Calculations on the gas-phase dissociation Mo(EtCp)H2 → MoH2 + EtCp with r2SCAN-D4//ωB97X-D3(BJ) (remark: not checked against measurements) yield a bond dissociation energy at 0 K of 3.21 eV.